Relaxed structures from a DFT study of interstitial H near the interface of Al2O3 on As-terminated GaAs(001)

They can include metastable forms and reference structures, such as a clean host or a free molecule. Learned potentials proposed many of the starting structures, and made any amorphous part.

A periodic cell (Al56As56Ga48H5O78, charge +1), relaxed in HSE06:
243
Lattice="11.3358 0 0 0 11.3358 0 -0.0883 -0.3394 31.3893" pbc="T T T"
As 9.614 3.47 0.02
As 3.647 3.488 0.24
As 1.101 6.49 0.242
As 7.583 7.348 0.303
As 0.868 0.4 0.382
H 0.038 5.438 0.508
As 10.346 10.028 0.546
As 4.868 10.158 0.735
As 6.575 0.574 0.911
Ga 8.595 5.29 1.395
Ga 11.16 2.534 1.614
Ga 2.717 5.259 1.668
Ga 5.404 2.67 1.753
Ga 0.047 8.063 1.791
Ga 5.906 8.179 1.873
Ga 2.763 11.018 1.887
Ga 8.59 10.933 2.08
As 7.087 3.978 2.992
As 4.244 6.731 3.027
As 1.327 3.848 3.136
As 9.853 6.68 3.111
As 1.447 9.477 3.236
As 4.136 1.166 3.274
As 9.948 1.166 3.284
As 7.15 9.537 3.447
Ga 5.655 5.326 4.495
Ga 8.419 2.573 4.578
Ga 11.284 5.293 4.559
Ga 2.878 8.065 4.612
Ga 0.011 10.969 4.629
Ga 2.719 2.54 4.683
Ga 8.556 8.041 4.719
Ga 5.612 11.037 4.665
As 7.059 1.119 6.027
As 4.232 3.95 5.995
As 9.864 3.925 6.028
As 1.404 6.681 5.999
As 7.033 6.678 6.043
As 4.22 9.556 6.034
As 1.379 1.052 6.077
As 9.944 9.548 6.053
Ga 5.626 2.523 7.438
Ga 0.024 8.123 7.446
Ga 8.485 10.99 7.434
Ga 11.272 2.476 7.455
Ga 2.816 5.315 7.465
Ga 8.459 5.302 7.484
Ga 5.649 8.151 7.452
Ga 2.811 10.97 7.483
As 4.239 1.083 8.862
As 9.879 1.06 8.887
As 1.382 3.884 8.864
As 7.041 3.893 8.894
As 4.224 6.75 8.879
As 9.902 6.737 8.856
As 1.399 9.538 8.886
As 7.069 9.571 8.861
Ga 2.807 2.477 10.297
Ga 8.457 2.476 10.312
Ga 5.645 5.341 10.299
Ga 11.294 5.304 10.282
Ga 2.811 8.145 10.326
Ga 8.487 8.145 10.286
Ga 11.297 10.944 10.29
Ga 5.667 11.014 10.286
As 1.389 1.025 11.681
As 4.226 3.93 11.703
As 9.839 3.937 11.715
As 1.382 6.696 11.716
As 7.087 6.728 11.73
As 4.237 9.604 11.692
As 9.865 9.552 11.736
As 7.082 1.058 11.756
Ga 11.249 2.44 13.018
Ga 5.683 2.556 13.11
Ga 11.256 8.074 13.113
Ga 5.684 8.21 13.075
Ga 2.83 10.998 13.149
Ga 2.797 5.299 13.167
Ga 8.447 5.319 13.249
Ga 8.487 10.971 13.22
As 4.256 1.18 14.501
As 1.352 3.76 14.45
As 4.29 6.802 14.497
As 1.372 9.486 14.468
As 9.947 1.085 14.556
As 7.031 9.531 14.624
As 7.035 3.874 14.697
As 9.905 6.719 14.678
Ga 11.219 5.026 15.923
Ga 2.82 8.157 15.911
Ga 0.1 10.963 15.917
Ga 5.655 11.116 15.919
Ga 2.792 2.487 16.003
Ga 5.486 5.303 16.02
Ga 8.535 2.421 16.107
Ga 8.536 8.218 16.126
As 1.928 6.047 17.014
As 3.674 10.192 17.15
As 9.537 10.169 17.151
As 1.849 0.594 17.414
As 3.699 4.343 17.442
As 10.124 3.582 17.535
As 7.051 6.68 17.503
As 7.029 1.006 17.573
H 5.93 2.087 17.759
H 1.47 6.312 18.433
Al 8.691 5.207 18.6
Al 10.025 9.841 19.411
Al 4.221 10.253 19.486
O 9.727 6.113 19.707
Al 6.391 7.401 19.709
O 10.887 8.334 19.965
O 5.054 8.731 20.018
O 5.284 0.271 20.101
O 8.402 10.141 20.138
Al 7.26 0.14 20.241
O 8.173 4.346 20.179
O 2.563 10.295 20.192
O 2.721 1.98 20.285
O 2.22 7.483 20.27
Al 1.47 0.564 20.399
O 5.479 3.218 20.413
O 5.114 6.257 20.422
Al 1.174 9.071 20.402
O 0.049 10.65 20.431
O 8.251 1.604 20.58
Al 4.436 1.775 20.581
O 0.253 1.958 20.618
O 0.352 4.632 20.654
Al 3.937 7.549 20.7
Al 7.242 3.066 20.829
O 2.835 4.665 20.801
Al 1.551 5.897 20.813
O 7.73 7.755 20.797
Al 1.526 3.258 20.942
Al 9.88 4.764 20.93
Al 9.577 7.426 20.922
Al 4.592 4.682 21.05
Al 9.978 1.661 21.291
Al 7.867 9.263 21.84
O 9.688 3.27 22.072
O 7.181 10.934 22.117
O 9.754 6.066 22.184
O 9.591 8.906 22.155
O 1.049 9.046 22.18
O 1.759 0.612 22.288
O 4.4 1.681 22.36
O 3.78 7.709 22.443
Al 10.919 10.124 22.375
O 10.137 0.407 22.511
O 6.993 2.908 22.616
O 1.384 6.343 22.552
O 4.874 4.542 22.772
O 1.487 3.436 22.905
Al 3.381 0.385 23.021
Al 2.081 7.923 23.001
O 4.073 10.217 23.059
O 6.676 8.541 23.172
Al 4.938 8.806 23.275
Al 8.566 3.066 23.415
Al 5.436 2.583 23.47
Al 1.335 1.79 23.567
Al 7.512 0.246 23.735
Al 1.327 5.032 23.726
Al 9.556 5.942 23.904
O 8.637 1.559 24.237
O 11.184 10.306 24.19
O 6.021 0.982 24.394
O 8.494 4.521 24.359
Al 4.656 5.112 24.42
Al 10.04 0.405 24.524
O 2.74 1.144 24.498
O 8.746 7.389 24.465
O -0.038 1.789 24.611
O 8.641 10.429 24.559
O 11.117 5.368 24.668
O 2.828 5.508 24.651
O 2.039 8.393 24.692
Al 6.758 7.688 24.806
O 4.861 3.411 24.942
O 4.919 8.219 24.943
O 6.27 5.939 25.007
Al 9.121 8.904 25.325
Al 0.769 9.483 25.38
Al 7.52 4.907 25.819
Al 3.475 9.031 25.794
Al 5.629 0.357 26.016
O 4.271 10.598 25.971
Al 2.86 0.538 26.173
Al 2.676 6.127 26.344
O 7.573 8.534 26.253
O 10.725 8.742 26.292
O 1.944 10.311 26.329
Al -0.028 1.975 26.384
O 10.3 0.51 26.508
Al 10.821 5.12 26.515
O 4.217 5.184 26.629
O 8.987 5.623 26.601
Al 4.753 3.338 26.719
O 4.47 1.518 26.82
O 1.698 1.843 26.824
O 7.003 0.068 26.945
O 6.527 3.875 26.938
O 10.622 3.459 26.968
O 1.149 5.616 26.957
O 3.191 7.705 26.975
H 4.816 5.659 27.216
Al 7.714 8.428 27.98
Al 11.115 8.692 28.113
Al 10.324 0.305 28.277
O 3.821 3.196 28.368
Al 8.828 5.683 28.382
O 7.408 6.759 28.463
Al 1.663 2.325 28.571
O 10.556 5.521 28.615
O 9.404 8.61 28.618
O 0.214 10.347 28.647
Al 6.948 0.149 28.659
O 11.193 1.765 28.734
Al 6.799 3.603 28.733
O 1.05 7.627 28.672
Al 4.447 1.424 28.757
Al 2.959 7.729 28.779
O 8.459 4.058 28.864
Al 1.055 5.746 28.926
O 5.145 -0.211 28.999
O 6.239 1.959 28.97
O 8.803 0.006 29.121
O 2.666 0.91 29.065
Al 10.543 3.542 29.072
O 1.072 3.893 29.124
O 2.923 5.912 29.072
O 7.099 9.542 29.218
O 5.646 4.921 29.348
O 4.844 7.805 29.281
O 2.951 9.447 29.375
Al 3.901 4.491 29.647
Al 1.756 10.757 29.574
Al 4.772 9.567 29.737
Al 6.126 6.615 29.767
Al 8.787 9.721 29.977
H 6.859 0.418 30.842

A periodic cell (Al56As56Ga48H5O78, charge -1), relaxed in HSE06:
243
Lattice="11.3358 0 0 0 11.3358 0 -0.0883 -0.3394 31.3893" pbc="T T T"
As 9.534 3.437 0.221
As 3.641 3.572 0.237
As 1.102 6.543 0.302
As 7.468 7.28 0.29
As 0.806 0.394 0.405
H 0.038 5.488 0.56
As 10.266 10.04 0.55
As 4.832 10.168 0.721
As 6.527 0.601 0.914
Ga 8.511 5.315 1.452
Ga 11.153 2.522 1.712
Ga 5.356 2.707 1.737
Ga 2.708 5.291 1.686
Ga -0.002 8.084 1.818
Ga 5.861 8.179 1.857
Ga 2.723 11.024 1.881
Ga 8.539 10.958 2.082
As 7.033 3.978 3.043
As 9.806 6.701 3.146
As 4.214 6.754 3.071
As 1.329 3.868 3.175
As 9.908 1.147 3.34
As 4.103 1.176 3.272
As 1.408 9.495 3.262
As 7.108 9.541 3.443
Ga 5.616 5.338 4.522
Ga 8.382 2.578 4.599
Ga 11.251 5.305 4.564
Ga 2.839 8.081 4.628
Ga 2.702 2.542 4.699
Ga 8.515 8.064 4.731
Ga 5.577 11.045 4.654
Ga 11.315 10.967 4.662
As 7.022 1.118 6.042
As 9.837 3.933 6.043
As 4.203 3.955 6.024
As 1.371 6.69 6.018
As 4.191 9.572 6.046
As 1.355 1.06 6.099
As 7.004 6.693 6.065
As 9.91 9.55 6.084
Ga 5.603 2.529 7.45
Ga 8.455 11.001 7.445
Ga 11.248 2.489 7.462
Ga 2.786 5.325 7.476
Ga 8.436 5.314 7.49
Ga -0.004 8.128 7.46
Ga 5.621 8.167 7.459
Ga 2.789 10.982 7.494
As 4.218 1.091 8.877
As 9.856 1.07 8.895
As 1.357 3.893 8.878
As 7.022 3.902 8.902
As 9.88 6.742 8.872
As 4.2 6.762 8.887
As 1.379 9.545 8.895
As 7.045 9.581 8.874
Ga 2.789 2.489 10.302
Ga 8.44 2.487 10.317
Ga 11.275 5.313 10.293
Ga 5.627 5.354 10.298
Ga 2.792 8.156 10.332
Ga 8.469 8.156 10.291
Ga 5.649 11.025 10.294
Ga 11.278 10.954 10.291
As 1.373 1.032 11.679
As 4.212 3.944 11.701
As 9.821 3.947 11.72
As 1.368 6.704 11.722
As 7.069 6.741 11.73
As 4.222 9.613 11.697
As 9.853 9.558 11.737
As 7.07 1.065 11.759
Ga 11.235 2.447 13.013
Ga 5.672 2.57 13.104
Ga 11.248 8.085 13.119
Ga 5.675 8.225 13.081
Ga 2.817 11.009 13.148
Ga 2.791 5.314 13.169
Ga 8.431 5.336 13.247
Ga 8.479 10.974 13.22
As 1.346 3.767 14.432
As 9.943 1.086 14.544
As 4.247 1.191 14.485
As 4.285 6.816 14.498
As 1.37 9.493 14.468
As 7.027 9.54 14.628
As 7.023 3.889 14.683
As 9.891 6.732 14.675
Ga 11.214 5.033 15.903
Ga 2.83 8.183 15.921
Ga 0.1 10.971 15.916
Ga 5.658 11.145 15.91
Ga 2.783 2.494 15.989
Ga 5.481 5.312 16.022
Ga 8.519 2.423 16.08
Ga 8.533 8.229 16.144
As 1.917 6.066 16.984
As 3.696 10.215 17.156
As 9.538 10.186 17.154
As 1.856 0.603 17.396
As 3.68 4.355 17.424
As 7.026 1.039 17.549
As 10.132 3.564 17.491
As 7.059 6.664 17.502
H 5.93 2.129 17.706
H 1.446 6.33 18.393
Al 8.711 5.181 18.581
Al 10.052 9.854 19.422
Al 4.263 10.26 19.512
O 9.774 6.093 19.643
Al 6.413 7.38 19.722
O 10.918 8.329 19.9
O 5.083 8.713 19.979
O 5.332 0.287 20.114
O 8.418 10.143 20.122
O 8.22 4.331 20.153
O 2.259 7.449 20.214
O 2.591 10.273 20.166
Al 7.283 0.128 20.339
O 2.761 1.953 20.258
Al 1.515 0.538 20.443
Al 1.209 9.038 20.384
O 0.097 10.627 20.419
O 5.519 3.245 20.459
O 5.157 6.249 20.466
O 8.273 1.599 20.589
Al 4.472 1.797 20.611
O 0.294 1.928 20.627
O 0.415 4.597 20.584
Al 3.963 7.544 20.689
O 2.91 4.639 20.818
Al 1.615 5.859 20.791
O 7.774 7.743 20.765
Al 7.288 3.077 20.859
Al 9.946 4.746 20.891
Al 9.623 7.414 20.859
Al 1.579 3.229 20.95
Al 4.648 4.696 21.194
Al 10.015 1.641 21.31
Al 7.904 9.229 21.861
O 9.728 3.263 22.048
O 9.828 6.075 22.102
O 9.636 8.883 22.098
O 7.232 10.912 22.137
O 1.08 8.987 22.156
O 1.839 0.594 22.287
O 4.407 1.737 22.378
O 3.798 7.734 22.413
Al 10.963 10.079 22.378
O 10.169 0.353 22.483
O 1.423 6.298 22.497
O 7.045 2.947 22.633
O 1.56 3.41 22.871
O 4.925 4.544 22.908
O 4.246 10.259 22.865
Al 3.469 0.375 23.045
Al 2.112 7.852 23.01
O 6.712 8.513 23.151
Al 4.97 8.807 23.255
Al 8.624 3.086 23.429
Al 5.456 2.667 23.481
Al 1.417 1.78 23.577
Al 1.484 5.012 23.735
Al 7.505 0.238 23.775
Al 9.673 5.995 23.825
O 8.668 1.542 24.192
O 11.19 10.249 24.188
O 8.65 4.582 24.301
O 5.998 0.965 24.352
O 8.845 7.413 24.419
Al 10.053 0.368 24.498
O 2.738 1.026 24.527
O 0.001 1.703 24.541
O 11.236 5.428 24.561
O 2.885 5.73 24.582
O 2.082 8.461 24.641
O 8.652 10.409 24.555
Al 4.725 5.084 24.697
Al 6.764 7.689 24.806
O 4.951 8.231 24.92
O 4.886 3.305 24.993
O 6.386 5.962 24.997
Al 9.151 8.891 25.337
Al 0.781 9.439 25.39
H 2.362 3.469 25.711
Al 7.706 4.995 25.773
Al 3.486 8.96 25.801
O 4.231 10.556 25.901
Al 5.518 0.42 25.971
Al 2.776 0.409 26.212
Al -0.025 1.956 26.298
Al 10.918 5.094 26.33
O 7.609 8.497 26.25
O 10.73 8.742 26.308
Al 2.745 6.027 26.391
O 1.917 10.192 26.431
O 10.261 0.525 26.491
Al 3.842 3.282 26.474
O 4.187 5.058 26.546
O 9.193 5.717 26.604
O 10.692 3.469 26.719
O 4.253 1.458 26.819
O 6.956 3.914 26.825
O 6.899 0.072 26.876
O 1.563 1.573 26.96
O 1.117 5.672 26.994
O 3.17 7.672 26.978
Al 7.726 8.367 27.985
Al 11.104 8.727 28.121
Al 10.276 0.386 28.269
O 3.493 3.124 28.37
Al 8.869 5.566 28.359
Al 6.815 3.578 28.509
O 7.469 6.697 28.478
Al 6.869 0.185 28.581
Al 1.593 2.32 28.633
O 9.393 8.659 28.62
Al 4.354 1.418 28.711
O 1.004 7.643 28.712
O 0.154 10.396 28.682
O 11.052 1.855 28.835
Al 2.924 7.707 28.764
O 6.142 1.971 28.867
O 10.512 5.467 28.918
Al 0.99 5.731 28.915
O 5.096 -0.218 28.985
O 8.49 3.971 28.969
O 8.722 0.053 29.076
O 2.859 5.902 29.074
O 2.607 0.898 29.201
O 1.008 3.887 29.241
O 7.063 9.518 29.186
O 5.619 4.829 29.251
O 4.829 7.776 29.273
Al 10.477 3.584 29.392
O 2.927 9.423 29.393
Al 3.871 4.476 29.518
Al 1.721 10.734 29.59
Al 6.087 6.513 29.66
Al 4.765 9.538 29.705
Al 8.743 9.78 29.917
H 6.815 0.434 30.847

A periodic cell (Al56As56Ga48H5O78, charge -1), relaxed in HSE06:
243
Lattice="11.3358 0 0 0 11.3358 0 -0.0883 -0.3394 31.3893" pbc="T T T"
As 9.587 3.431 0.056
As 1.156 6.538 0.29
As 7.482 7.242 0.274
As 0.846 0.373 0.364
As 3.672 3.615 0.373
H 0.09 5.472 0.492
As 10.289 10.026 0.542
As 4.852 10.156 0.72
As 6.542 0.596 0.906
Ga 8.556 5.259 1.379
Ga 11.154 2.54 1.627
Ga 5.388 2.69 1.8
Ga 2.717 5.319 1.769
Ga 0.016 8.068 1.797
Ga 5.885 8.167 1.85
Ga 2.74 11.012 1.871
Ga 8.56 10.958 2.066
As 7.082 3.976 3.038
As 9.819 6.674 3.109
As 4.239 6.776 3.099
As 1.305 3.861 3.175
As 1.422 9.486 3.248
As 4.112 1.153 3.285
As 9.935 1.164 3.297
As 7.132 9.537 3.428
Ga 5.649 5.335 4.516
Ga 8.415 2.573 4.592
Ga 11.25 5.302 4.566
Ga 2.854 8.096 4.642
Ga -0.006 10.974 4.633
Ga 2.703 2.541 4.686
Ga 8.54 8.05 4.704
Ga 5.596 11.031 4.655
As 7.043 1.115 6.029
As 4.219 3.952 6.004
As 1.382 6.689 6.01
As 1.364 1.057 6.088
As 9.848 3.931 6.05
As 7.027 6.695 6.057
As 9.928 9.55 6.057
As 4.208 9.575 6.058
Ga 5.617 2.527 7.434
Ga 0.011 8.133 7.448
Ga 8.473 10.995 7.431
Ga 11.263 2.486 7.458
Ga 2.803 5.323 7.462
Ga 8.446 5.314 7.49
Ga 5.639 8.162 7.456
Ga 2.8 10.989 7.492
As 4.23 1.098 8.868
As 9.869 1.067 8.886
As 1.374 3.893 8.868
As 7.029 3.902 8.895
As 9.894 6.747 8.861
As 4.214 6.757 8.879
As 1.389 9.548 8.889
As 7.062 9.581 8.865
Ga 2.801 2.492 10.298
Ga 8.453 2.489 10.304
Ga 11.289 5.315 10.278
Ga 5.637 5.353 10.298
Ga 2.806 8.157 10.321
Ga 8.484 8.158 10.284
Ga 5.662 11.027 10.281
Ga 11.29 10.956 10.289
As 1.384 1.037 11.677
As 7.082 1.068 11.745
As 4.22 3.944 11.701
As 9.833 3.951 11.707
As 1.378 6.707 11.706
As 7.085 6.742 11.723
As 4.236 9.616 11.685
As 9.862 9.562 11.734
Ga 11.243 2.455 13.009
Ga 5.686 2.568 13.095
Ga 11.259 8.085 13.108
Ga 5.693 8.232 13.068
Ga 2.829 11.008 13.14
Ga 2.792 5.319 13.161
Ga 8.449 5.338 13.243
Ga 8.484 10.983 13.212
As 1.344 3.78 14.434
As 9.944 1.094 14.539
As 4.264 1.186 14.475
As 4.29 6.828 14.471
As 1.374 9.495 14.456
As 7.039 9.55 14.623
As 7.036 3.89 14.672
As 9.908 6.739 14.672
Ga 11.22 5.044 15.925
Ga 2.83 8.175 15.903
Ga 0.11 10.986 15.903
Ga 5.657 11.137 15.918
Ga 2.791 2.49 15.962
Ga 5.486 5.324 15.986
Ga 8.522 2.425 16.086
Ga 8.555 8.247 16.134
As 1.94 6.07 16.985
As 3.673 10.22 17.153
As 9.558 10.202 17.166
As 1.856 0.621 17.373
As 3.705 4.351 17.39
As 10.101 3.591 17.51
As 7.043 6.703 17.455
As 7.02 1.039 17.558
H 5.923 2.125 17.709
H 1.532 6.374 18.399
Al 8.645 5.201 18.578
Al 10.049 9.884 19.445
Al 4.206 10.306 19.511
O 9.697 6.125 19.63
Al 6.373 7.454 19.649
O 10.896 8.349 19.918
O 5.052 8.782 19.988
O 5.294 0.303 20.133
O 8.41 10.198 20.137
O 8.156 4.358 20.167
Al 7.245 0.168 20.32
O 2.717 1.915 20.304
O 5.085 6.31 20.28
O 2.206 7.458 20.284
O 2.565 10.301 20.263
O 5.483 3.222 20.424
O 0.358 4.663 20.529
Al 1.179 9.035 20.453
O 0.082 10.621 20.523
Al 1.478 0.548 20.625
O 8.224 1.629 20.619
Al 4.428 1.794 20.65
O 0.232 1.911 20.579
O 2.861 4.639 20.66
Al 3.931 7.59 20.672
O 7.735 7.792 20.711
Al 1.498 3.247 20.846
Al 9.58 7.435 20.844
Al 7.236 3.101 20.887
Al 9.905 4.774 20.871
Al 1.597 5.852 20.896
Al 4.599 4.737 20.963
Al 9.982 1.65 21.328
Al 7.884 9.271 21.811
O 9.676 3.28 22.039
O 9.824 6.103 22.09
O 9.595 8.894 22.098
O 7.189 10.942 22.149
O 1.042 8.959 22.229
O 4.396 1.709 22.423
O 3.81 7.823 22.402
Al 10.916 10.084 22.415
O 10.117 0.367 22.52
O 1.765 0.701 22.474
O 1.451 3.476 22.628
O 4.932 4.839 22.635
O 1.561 6.249 22.638
O 6.979 2.937 22.684
Al 3.372 0.427 23.144
Al 2.137 7.872 23.071
O 6.725 8.541 23.098
O 4.174 10.312 23.114
Al 4.998 8.866 23.231
Al 8.599 3.08 23.431
Al 5.502 2.441 23.577
Al 7.529 0.209 23.799
Al 1.448 2.11 23.769
Al 9.678 5.992 23.813
Al 1.549 4.888 23.857
O 8.638 1.553 24.229
O 11.139 10.219 24.214
O 8.626 4.588 24.277
Al 4.78 5.161 24.305
O 5.998 0.903 24.445
O 8.799 7.405 24.389
Al 10.071 0.398 24.537
O -0.021 1.729 24.626
O 11.203 5.439 24.584
O 8.651 10.41 24.591
O 2.861 1.182 24.695
O 3.131 5.786 24.746
Al 6.845 7.675 24.731
O 2.134 8.513 24.719
O 4.7 3.416 24.804
O 6.34 5.952 24.947
O 5.055 8.236 24.883
O 1.893 3.528 24.96
Al 9.168 8.88 25.329
Al 0.767 9.462 25.421
Al 7.667 4.985 25.737
Al 3.626 8.768 25.78
Al 3.284 2.866 25.859
Al 5.472 0.29 26.044
O 4.134 10.433 26.101
O 7.622 8.467 26.231
Al 10.875 5.09 26.337
O 10.728 8.674 26.302
Al 2.761 0.335 26.4
Al 0.001 2.003 26.403
O 10.296 0.528 26.511
Al 2.759 5.847 26.515
O 1.646 10.375 26.539
O 9.134 5.707 26.57
O 6.849 3.887 26.712
O 4.26 1.455 26.79
H 3.551 4.39 26.807
O 6.879 -0.067 26.893
O 1.77 1.914 26.87
O 10.619 3.488 26.939
O 1.088 5.637 26.979
O 3.295 7.512 26.986
Al 7.706 8.351 27.965
Al 11.09 8.631 28.113
Al 10.309 0.296 28.266
Al 8.84 5.588 28.336
Al 6.783 3.542 28.402
O 7.422 6.68 28.443
Al 6.895 0.136 28.595
O 9.377 8.572 28.615
Al 4.396 1.391 28.68
O 11.185 1.755 28.704
Al 1.723 2.32 28.699
O 3.483 2.945 28.74
O 1.047 7.591 28.681
O 0.099 10.276 28.733
O 6.199 1.917 28.807
O 8.457 3.963 28.843
O 10.498 5.5 28.836
Al 2.966 7.632 28.774
O 2.581 0.696 28.949
Al 0.984 5.695 28.904
O 5.112 -0.243 29.005
O 2.892 5.803 28.979
O 8.749 -0.006 29.067
Al 10.486 3.544 29.071
O 0.984 3.87 29.187
O 5.604 4.794 29.191
O 7.068 9.485 29.194
O 4.835 7.725 29.298
O 2.944 9.34 29.382
Al 1.706 10.622 29.538
Al 3.895 4.406 29.623
Al 6.091 6.463 29.665
Al 4.773 9.504 29.712
Al 8.764 9.715 29.915
H 6.814 0.458 30.839
